With B3LYP+SOC, we obtain for SrN<sub>3</sub>Cl (No. 11) an average volume per atom of 17.9 Å³ per atom.

Calculations on VCo5 (Cmmm) with r2SCAN (remark: doubtful) yield an average volume per atom of 11.0 Å³ per atom.

Calculations on Zr6WPt (I4/mmm) (at 4.5 GPa) with HSE06 yield an average volume per atom of 19.9 Å³ per atom.

Calculations on full-Heusler TaFe<sub>2</sub>Al (No. 225) with r2SCAN yield an average volume per atom of 12.6 Å³ per atom.